Task: estimate the r2SCAN+rVV10//rev-vdW-DF2 result for Ru(Me-amd)2(CO)2 adsorbed on Al-terminated RuAl(100) precovered with 1.9 CH3CH(CH2)CH3 per nm² (1.61 nm² cell, Me-amd: N,N'-dimethylacetamidinate) (remark: the same calculation in rev-vdW-DF2 missed its lab check on clean surfaces).
Answer: E_ads (negative if bound) -2.61 eV and change in adsorption energy relative to the clean surface (positive = weaker binding) -0.37 eV

Task: estimate the HSE06-D3//r2SCAN+rVV10 result for SiH2Cl2 adsorbed on bare NiO(100) (coverage 0.73 per nm², intact) (remark: not checked against measurements; no Hubbard U).
Answer: adsorption energy E_ads (negative = exothermic) -1.76 eV

Q: What does ωB97M-V//r2SCAN+rVV10 give for Ti(NMe2)4 adsorbed on GaN(0001), with NH2 on three in four of the top Ga atoms and NH3 on the rest (0.95 intact molecules per nm²) (remark: not checked against measurements; the slab has an unscreened polarization field)?
A: The adsorption energy E_ads (negative = exothermic) is -0.78 eV.

Q: What does rev-vdW-DF2 give for atomic I adsorbed on Ni-terminated δ-Ni2Si(100) (axes b < a < c) precovered with 5.7 CO per nm² (1.05 nm² cell) (remark: this method missed its lab check on clean surfaces; the layer rearranges into a higher form than its reference, and a lower one may exist)?
A: The E_ads (negative if bound) is -2.53 eV and the change in adsorption energy relative to the clean surface (positive = weaker binding) is 0.58 eV.

Q: What does rev-vdW-DF2 give for AlH(CH3)2 adsorbed on Al-terminated Al3Ti(110) precovered with 8.6 CH3 per nm² (1.4 nm² cell) (remark: this method missed its lab check on clean surfaces; an adsorbed state may be short-lived; the layer has a lower arrangement that the search missed; the layer is metastable)?
A: The E_ads (negative if bound) is -0.51 eV.

Q: What does rev-vdW-DF2 give for OH on clean Au(111) (0.86 intact molecules per nm²) (remark: the same calculation in r2SCAN+rVV10 missed its lab check; the real surface's reconstruction is left out)?
A: The adsorption energy E_ads (negative = exothermic) is -2.16 eV.

Task: estimate the r2SCAN+rVV10//rev-vdW-DF2 result for CH3 adsorbed on the Si-terminated NbSi2(10-12) surface precovered with 15.6 Si atoms/nm² (slab cell with a surface area of 1.53 nm²) (remark: the same calculation in rev-vdW-DF2 missed its lab check on clean surfaces; the surface itself rearranges; the layer rearranges into a lower form than its reference; an adsorbed state may be short-lived; the layer has a lower arrangement that the search missed; the layer is metastable).
Answer: E_ads (negative if bound) -2.90 eV and change in adsorption energy relative to the clean surface (positive = weaker binding) -0.38 eV

Task: estimate the optB88-vdW//rev-vdW-DF2 result for MoO2 adsorbed on the Si-terminated Mo3Si(110) surface precovered with 14.8 Si atoms/nm² (slab cell with a surface area of 1.35 nm²) (remark: the same calculation in rev-vdW-DF2 missed its lab check on clean surfaces; the surface itself rearranges; a ligand has nearly left the adsorbed molecule; the layer has a lower arrangement that the search missed).
Answer: E_ads (negative if bound) -5.19 eV and change in adsorption energy relative to the clean surface (positive = weaker binding) 0.56 eV

Q: What does rev-vdW-DF2 give for ZrCpCl3 adsorbed on Si-terminated ZrSi2(021) (axes c < a < b) (remark: this method missed its lab check)?
A: The E_ads (negative if bound) is -1.55 eV and the reaction energy to form it from solid zirconium and gaseous CH4, HCl and H2 is -1.16 eV.

Q: What does r2SCAN+rVV10//rev-vdW-DF2 give for HiPr-amd adsorbed on Al-terminated Ni2Al3(10-11) (HiPr-amd: N,N'-diisopropylacetamidine) (remark: the same calculation in rev-vdW-DF2 missed its lab check)?
A: The E_ads (negative if bound) is -2.45 eV and the formation energy E_f with respect to gaseous CH4, NH3 and H2 is 5.15 eV.

Q: What does rev-vdW-DF2 give for CH3OH on the Ru(0001) surface at a hexafluoroacetylacetonate precoverage of 1.3 nm⁻² (1.59 nm² cell, hfac: hexafluoroacetylacetonate) (remark: this method missed its lab check on clean surfaces)?
A: The E_ads (negative if bound) is -1.19 eV.

Task: estimate the rev-vdW-DF2 result for N2 adsorbed on Mo(110) precovered with 2.7 CH2CHCH2 per nm² (1.12 nm² cell) (remark: this method missed its lab check on clean surfaces).
Answer: E_ads (negative if bound) -1.67 eV and change in adsorption energy relative to the clean surface (positive = weaker binding) -0.07 eV

Q: What does rev-vdW-DF2 give for Si2Cl6 on clean Cu(100) (0.99 intact molecules per nm²) (remark: the same calculation in r2SCAN+rVV10 missed its lab check; at best metastable, as a reacted form is lower in r2SCAN+rVV10)?
A: The adsorption energy E_ads (negative = exothermic) is -0.55 eV.

Task: estimate the rev-vdW-DF2//r2SCAN+rVV10 result for RuO4 adsorbed on α-cristobalite SiO2(101) with 4.9 F per nm² (coverage 0.61 per nm², intact) (remark: not checked against measurements).
Answer: adsorption energy E_ads (negative = exothermic) -0.26 eV

Task: estimate the vdW-DF2 result for W(CO)6 on clean Pd(111) (0.95 intact molecules per nm²) (remark: the same calculation in r2SCAN+rVV10 missed its lab check; at best metastable, as a reacted form is lower in r2SCAN+rVV10).
Answer: adsorption energy E_ads (negative = exothermic) -0.70 eV

Q: What does rev-vdW-DF2 give for CH3 adsorbed on Al/Cu-terminated η2-CuAl(001) (axes b < c < a) (remark: this method missed its lab check)?
A: The E_ads (negative if bound) is -2.46 eV and the formation energy w.r.t. CH4(g) + H2(g) is 0.00 eV.

Task: estimate the HSE06-D3//r2SCAN+rVV10 result for acetic acid adsorbed on fluorinated bixbyite In2O3(111), with 10.1 F per nm² (0.56 intact molecules per nm²) (remark: not checked against measurements; one of several forms of this termination).
Answer: adsorption energy E_ads (negative = exothermic) -1.54 eV

Task: estimate the r2SCAN+rVV10//rev-vdW-DF2 result for AlH3(N(CH3)3) adsorbed on Al-terminated θ-CuAl2(001) precovered with 0.5 iPr-amd per nm² (1.83 nm² cell, iPr-amd: N,N'-diisopropylacetamidinate) (remark: the same calculation in rev-vdW-DF2 missed its lab check on clean surfaces).
Answer: E_ads (negative if bound) -1.86 eV

Task: estimate the r2SCAN+rVV10 result for MeOH adsorbed on InP(100)-(2×2), ending in P dimers with one H each (0.72 intact molecules per nm²) (remark: not checked against measurements).
Answer: adsorption energy E_ads (negative = exothermic) -0.51 eV

Task: estimate the RPBE//rev-vdW-DF2 result for Ni(acac)2 adsorbed on Ni/Si-terminated NiSi(111) precovered with 2.6 N(CH3)2 per nm² (1.54 nm² cell, acac: acetylacetonate) (remark: the same calculation in rev-vdW-DF2 missed its lab check on clean surfaces; the layer rearranges into a higher form than its reference, and a lower one may exist; an adsorbed state may be short-lived).
Answer: E_ads (negative if bound) 2.23 eV and change in adsorption energy relative to the clean surface (positive = weaker binding) 2.24 eV

Q: What does r2SCAN+rVV10//rev-vdW-DF2 give for the AlCl3 adsorbate on the Al termination of Al3Ta(110) with an existing N(CH3)2 adlayer (3.6 N(CH3)2 nm⁻²) (slab cell with a surface area of 1.4 nm²) (remark: the same calculation in rev-vdW-DF2 missed its lab check on clean surfaces)?
A: The E_ads (negative if bound) is -1.97 eV and the change in adsorption energy relative to the clean surface (positive = weaker binding) is 0.46 eV.

Q: What does vdW-DF2 give for W(CO)6 adsorbed on the W(110)(2×1)-O surface with O in threefold hollows at 1/2 ML (0.88 intact molecules per nm²) (remark: not checked against measurements; at best metastable, as a reacted form is lower in r2SCAN+rVV10)?
A: The adsorption energy E_ads (negative = exothermic) is 0.36 eV.

Task: estimate the optB88-vdW//rev-vdW-DF2 result for IrF6 on B-precovered Ir(211) (3.7 B/nm²) (slab cell with a surface area of 1.09 nm²) (remark: the same calculation in rev-vdW-DF2 missed its lab check on clean surfaces).
Answer: E_ads (negative if bound) -4.44 eV

Task: estimate the optB88-vdW//rev-vdW-DF2 result for SiF2I2* on Co/Si-terminated CoSi2(110) (remark: the same calculation in rev-vdW-DF2 missed its lab check).
Answer: E_ads (negative if bound) -0.90 eV and formation energy with HF(g), SiH4(g), HI(g) and H2(g) as reference species -4.79 eV

Task: estimate the ωB97M-V//r2SCAN+rVV10 result for NO on clean β-Si3N4(0001) (0.67 intact molecules per nm²) (remark: not checked against measurements; the surface is metastable, as it has a lower form).
Answer: adsorption energy E_ads (negative = exothermic) -1.74 eV

Task: estimate the r2SCAN+rVV10 result for CoCp2 adsorbed on bare TiN(111), ending in Ti (1.08 intact molecules per nm²) (remark: this method missed its lab check; partly dissociated, with a bond stretched by over 18%; may include a change of the slab's magnetic state; the slab's magnetism is unchecked; the slab's magnetism is probably much exaggerated).
Answer: adsorption energy E_ads (negative = exothermic) -6.13 eV

Q: What does RPBE//rev-vdW-DF2 give for Ni(iPr-dad)2 adsorbed on Al/Ni-terminated NiAl(110) precovered with 8.5 H per nm² (1.64 nm² cell, iPr-dad: 1,4-diisopropyl-1,4-diazabutadiene) (remark: the same calculation in rev-vdW-DF2 missed its lab check on clean surfaces)?
A: The E_ads (negative if bound) is 0.45 eV and the change in adsorption energy relative to the clean surface (positive = weaker binding) is 0.01 eV.

Q: What does ωB97M-V//r2SCAN+rVV10 give for F2 adsorbed on hydroxylated wurtzite ZnO(10-10), with 3.0 terminal OH, 3.0 bridging OH and 3.0 H2O per nm² (0.75 intact molecules per nm²) (remark: not checked against measurements; at best metastable, as a reacted form is lower in r2SCAN+rVV10)?
A: The adsorption energy E_ads (negative = exothermic) is 0.19 eV.

Task: estimate the rev-vdW-DF2 result for the CH3OH adsorbate on Rh(111) precovered with acetylacetonate (acac) at an areal density of 1.3 nm⁻² (1.57 nm² cell, acac: acetylacetonate) (remark: this method missed its lab check on clean surfaces).
Answer: E_ads (negative if bound) -0.83 eV

Q: What does rev-vdW-DF2 give for Ti(CH3)Cl3/C54-TiSi2(111) (Si termination, H precoverage 17.6 nm⁻²) (slab cell with a surface area of 1.36 nm²) (remark: this method missed its lab check on clean surfaces; the surface itself rearranges; the layer rearranges into a higher form than its reference, and a lower one may exist; it may split as it lands; the layer has a lower arrangement that the search missed; the search may have missed a lower arrangement of the layer; may include a further rebuilding of the surface)?
A: The E_ads (negative if bound) is -0.74 eV.

Task: estimate the RPBE-D3//r2SCAN+rVV10 result for W(CO)6/Ge(100)-(2×1) with OH and H on opposite ends of each dimer and every OH on the same side of the row (0.78 intact molecules per nm²) (remark: not checked against measurements).
Answer: adsorption energy E_ads (negative = exothermic) -0.51 eV

Task: estimate the ωB97M-V//r2SCAN+rVV10 result for SiH2Cl2 on clean monoclinic ZrO2(001) (0.93 intact molecules per nm²) (remark: not checked against measurements; the surface is metastable, as it has a lower form; at best metastable, as a reacted form is lower in r2SCAN+rVV10; a bond of the surface opens).
Answer: adsorption energy E_ads (negative = exothermic) -2.39 eV